formula	system	functional	remark	vertical PL energy, conduction band electron captured by the defect at q = +2 [eV]	E$_{abs}$ for electron photoemission to the conduction band from q = +1 (vertical) [eV]	vertical luminescence energy for valence-band hole capture, initial defect charge +1 [eV]	vertical optical ionization energy, hole to the valence band, initial charge state +2 [eV]
sapphire (aluminium oxide)	molybdenum interstitial (Mo$_{\mathrm{i}}$), total magnetic moment 2 μB for q = +2 and 1 μB for q = +1	DFT-r2SCAN	such energies were too low in their lab check	1.68	3.87	3.28	5.47